gas-phase dissociative electron attachment e⁻ + BH(OMe)2 → BH(OMe) + OCH3⁻ | ωB97M-V//ωB97X-D3(BJ) (remark: not checked against measurements) | thermodynamic threshold (T = 0 K): 4.36 eV
gas-phase dissociative electron attachment e⁻ + GeMe3(CH2tBu) → GeMe2(CH2tBu) + CH3⁻ | ωB97M-V//ωB97X-D3(BJ) (remark: not checked against measurements) | thermodynamic threshold (T = 0 K): 3.34 eV
the gas-phase dissociative electron attachment e⁻ + GaMeBr2 → GaMeBr + Br⁻ | CCSD(T)//ωB97X-D3(BJ) (remark: not checked against measurements) | thermodynamic threshold (T = 0 K): 0.53 eV
dissociative electron attachment to gas-phase CoCl2(NH3) producing CoCl2⁻ and NH3 | ωB97M-V//ωB97X-D3(BJ) (remark: not checked against measurements) | thermodynamic threshold (T = 0 K): -1.46 eV
gas-phase dissociative electron attachment e⁻ + AlMe2(NSi2H6) → AlMe(NSi2H6)⁻ + CH3 | ωB97M-V//ωB97X-D3(BJ) (remark: not checked against measurements) | thermodynamic threshold (T = 0 K): 2.16 eV
gas-phase electron-impact dissociative ionization As(O)H + e⁻ → O⁺ + AsH + 2e⁻ | ωB97M-V//ωB97X-D3(BJ) (remark: not checked against measurements) | thermodynamic threshold (T = 0 K): 18.34 eV
DEA reaction of an isolated Si(OSiH3) molecule yielding Si⁻ and neutral SiH3O | B2GP-PLYP-D3(BJ)//ωB97X-D3(BJ) (remark: not checked against measurements) | thermodynamic threshold (T = 0 K): 4.01 eV
gas-phase dissociative ionization e⁻ + Hf(NMe2)2(OH)2 → Hf(NMe2)2(OH)⁺ + OH + 2 e⁻ | ωB97M-V//ωB97X-D3(BJ) (remark: not checked against measurements) | thermodynamic threshold (T = 0 K): 11.31 eV
reaction AsOBr2(g) + e⁻ → AsOBr⁻(g) + Br(g) | ωB97M-V//ωB97X-D3(BJ) (remark: not checked against measurements) | thermodynamic threshold (T = 0 K): -1.10 eV
gas-phase electron-impact dissociative ionization WOI2 + e⁻ → O⁺ + WI2 + 2e⁻ | r²SCAN-D4//ωB97X-D3(BJ) (remark: not checked against measurements) | thermodynamic threshold (T = 0 K): 21.48 eV
gas-phase electron-impact dissociative ionization NHF2 + e⁻ → H⁺ + NF2 + 2e⁻ | r²SCAN-D4//ωB97X-D3(BJ) (remark: not checked against measurements) | thermodynamic threshold (T = 0 K): 16.45 eV
gas-phase dissociative electron attachment e⁻ + GaCl3(NHMe2) → GaCl2(NHMe2) + Cl⁻ | r²SCAN-D4//ωB97X-D3(BJ) (remark: not checked against measurements) | thermodynamic threshold (T = 0 K): 0.90 eV